According to DFT (r2SCAN), Hf3N4 (Pnma) has a formation energy of -1.81 eV per atom.